| Formula | Functional | Remark | Result |
|---|---|---|---|
| Mn diffusion along the Σ13 (431)[-111] symmetric tilt grain boundary in fcc Cu | r²SCAN | this method missed its lab check | sum of migration energy along [1̄11] and any defect formation energy 1.53 eV; sum of migration energy along [25̄7] and any defect formation energy 1.62 eV |
| diffusive transport of rhenium in the bulk of molybdenum | GGA-PBEsol | the same calculation in r2SCAN missed its lab check | diffusion activation energy Q, including any defect formation 4.31 eV |
| diffusive transport of ruthenium in the bulk of iridium | RPBE | the same calculation in r2SCAN missed its lab check; not relaxed in its magnetic state | diffusion activation energy Q, including any defect formation 4.26 eV |
| Si transport along the (112̄2)/[11̄00] symmetric tilt grain boundary in hexagonal close-packed Ru | GGA-PBEsol | the same calculation in r2SCAN missed its lab check | sum of migration energy along [11̄00] and any defect formation energy 4.02 eV; sum of migration energy along [112̄3̄] and any defect formation energy 3.75 eV; activation energy in the easiest direction minus the bulk value -0.87 eV; activation energy in the easiest direction minus the bulk value, plus the segregation energy -1.22 eV |